compound & space group & system & functional & result \\
\hline
Co2 Y1 Zn1 & R3m, rhombohedral & neutral missing Zn atom (V$_{Zn}$), 32-atom cell & r²SCAN & average outward relaxation of the first-neighbor shell around the defect -0.030 angstrom; maximum change in position of a host atom 0.115 angstrom \\
Cs2AgCuBr3Cl3 & Fmm2 & - & r²SCAN & heat of formation -1.3 eV per atom \\
Sr2MgNiIn6 & P-3m1 & (10-10) surface, 17.9 Å film & PBEsol & γ$_{surf}$ 0.7 J/m^2 \\
hexagonal LiO & P63/mmc & Mg substituting for Li (site 2 of 2), 1 in 16 & r²SCAN+D4 & total magnetization of the cell 1 μB; maximum local spin moment 0.148 μB \\
Al1 Ga2 La1 Mg1 & I-4m2, tetragonal & neutral missing Ga atom (V$_{Ga}$), 25-atom cell & r²SCAN & DOS near E$_{F}$ (about ±0.4 eV) 0.341 states/eV per atom \\
H2 I1 Li1 Se1 & Pmma, orthorhombic & substitutional As impurity at the Se site (As$_{Se}$), 1 in 8 & LDA & total magnetization of the cell 1 μB; maximum local spin moment 0.304 μB \\
As1 Rh2 Si1 Sr1 & I4mm, tetragonal & - & HSE06 & DOS near E$_{F}$ (about ±0.2 eV) 0.382 states/eV per atom \\
S1 Se1 Sn1 Zn1 & - & substitutional Ga impurity at the Zn site (Ga$_{Zn}$) in a sheet, 1 in 9 & r²SCAN & cell length a 3.853 angstrom; z$_{max}$ − z$_{min}$ of the atomic positions 4.990 angstrom; mean dopant-site bond length (CN = 3) 2.265 angstrom; relative change in area per atom -1.204 % \\